DFT-PBE predicts that a (100)-oriented surface of FeCo (space group C2/m) (thickness t = 4.2 Å) has a density of states within about 0.2 eV of the Fermi level of 1.590 states/eV per atom, a spin polarisation near the Fermi level of -79.78 % and a largest spin moment on one atom of 2.917 μB. DFT-PBE gives a (100)-oriented surface of ordered Zr0.6Ti0.4N (space group C2/m) (thickness t = 10.6 Å) a density of states within about 0.2 eV of the Fermi level of 0.450 states/eV per atom. WC predicts that the (100) surface of CoCu4 (space group C2/m) (7.3 Å film) has a density of states within about 0.2 eV of the Fermi level of 0.882 states/eV per atom, a spin polarisation near the Fermi level of -56.81 % and a largest spin moment on one atom of 1.579 μB. DFT-PBE predicts that the (110) surface of marcasite FeTe2 (space group Pnnm) (11.9 Å film) (remark: doubtful) has a density of states within about 0.2 eV of the Fermi level of 0.836 states/eV per atom. DFT-PBEsol predicts that the (110) surface of B2 TiRu (space group Pm-3m) (12.9 Å film) has a density of states within about 0.2 eV of the Fermi level of 0.620 states/eV per atom. DFT (LDA) gives a (101)-oriented surface of Co2B (space group I4/mcm) (thickness t = 4.8 Å) a density of states within about 0.2 eV of the Fermi level of 1.285 states/eV per atom, a spin polarisation near the Fermi level of -69.75 % and a largest spin moment on one atom of 1.103 μB. revPBE predicts that NbCrGe (space group P-62m) has a density of states within about 0.2 eV of the Fermi level of 0.560 states/eV per atom. DFT-PBEsol gives a (010)-oriented surface of TiHfN (space group Cmmm) (thickness t = 3.8 Å) a density of states within about 0.2 eV of the Fermi level of 0.991 states/eV per atom. DFT-PBEsol predicts that the (110) surface of Cu (space group Fm-3m) (8.8 Å film) has a density of states within about 0.2 eV of the Fermi level of 0.292 states/eV per atom. DFT-PBEsol gives AuPdSn2 (space group P-3m1) a density of states within about 0.2 eV of the Fermi level of 0.365 states/eV per atom and a mean Fermi velocity of 9.279 10⁵ m/s. DFT (LDA) gives a (100)-oriented surface of NiPdSi2 (space group P21) (thickness t = 4.5 Å) a density of states within about 0.2 eV of the Fermi level of 0.395 states/eV per atom. DFT-PBE predicts that a (100)-oriented surface of InB2Sb3 (space group Imm2) (thickness t = 5.9 Å) (remark: doubtful) has a density of states within about 0.2 eV of the Fermi level of 0.227 states/eV per atom.